The N-N pair (N_O–N_O) in monoclinic ZrO2 (charge +1, spin 1/2, on the O site with 3 Zr at a mean 2.09 Å and the O site with 3 Zr at a mean 2.09 Å, about C1 symmetry, nucleus: Zr with 6 O at 2.04 to 2.30 Å and 1 N at 2.22 Å, 3.07 Å from the atom with the most spin) was studied in r2SCAN on HSE06 geometries, where its ⁹¹Zr nuclear quadrupole coupling constant (NQCC) equals -25.7 MHz and its Voronoi spin population of the atom equals 0.045 electrons.
La on Zr's site next to N on O's site in ZrSiO4 (space group I41/amd) (charge 0, spin 1, about Cs symmetry, nucleus: Zr with 7 O at 2.05 to 2.30 Å and 1 N at 2.29 Å, 2.29 Å from the atom with the most spin) was studied in PBEsol on HSE06 geometries (remark: the ground state is unsure), where its ⁹¹Zr nuclear quadrupole coupling constant (NQCC) equals -20.5 MHz and its Voronoi spin population of the atom equals -0.018 electrons.
Mg on Hf's site next to W on Hf's site in HfZrO4 (space group Pc) (polar orthorhombic phase, Hf and Zr in alternate (001) planes, charge -1, spin 1/2, about C1 symmetry, nucleus: Zr with 7 O at 2.02 to 2.26 Å, 3.44 Å from the atom with the most spin) was studied in DD-PBE0 on HSE06 geometries (remark: not checked against measurements; the sign means little, as η is near 1), where its ⁹¹Zr nuclear quadrupole coupling constant (NQCC) equals -21.7 MHz.
Within DD-PBE0 on HSE06 geometries, the Zr-Mg pair (Zr_Al–Mg_Al) in wurtzite AlN (space group P63mc, #186) (charge -1, spin 1/2, about Cs symmetry, nucleus: Zr with 5 N at 1.99 to 2.73 Å, part of the defect and with the most spin) (remark: not checked against measurements) is found to have a ⁹¹Zr nuclear quadrupole coupling constant (NQCC) of -26.0 MHz.
Within r2SCAN on HSE06 geometries, the Li-Zr pair (Li_i–Zr_Si) in α-quartz SiO2 (charge 0, spin 1/2, about C2 symmetry, nucleus: Zr with 4 O at 1.95 to 2.08 Å, part of the defect and with the most spin) (remark: not checked against measurements) is found to have a ⁹¹Zr nuclear quadrupole coupling constant (NQCC) of -55.9 MHz.
Within r2SCAN on HSE06 geometries, the Zr-F pair (Zr_Al–F_O) in α-Al2O3 (space group R-3c, #167) (charge +1, spin 1/2, about C1 symmetry, nucleus: Zr with 5 O at 1.99 to 2.16 Å and 1 F at 2.12 Å, part of the defect and with the most spin) (remark: not checked against measurements) is found to have a ⁹¹Zr nuclear quadrupole coupling constant (NQCC) of -42.4 MHz.
Within PBEsol on HSE06 geometries, the vacancy-Zr pair (V_O–Zr_La) in hexagonal La2O3 (space group P-3m1, #164) (charge -2, spin 3/2, on the O site with 4 La at a mean 2.39 Å, about C3v symmetry, nucleus: Zr with 3 O at 2.06 Å, part of the defect, 3.42 Å from the atom with the most spin) (remark: not checked against measurements) is found to have a ⁹¹Zr nuclear quadrupole coupling constant (NQCC) of -78.7 MHz.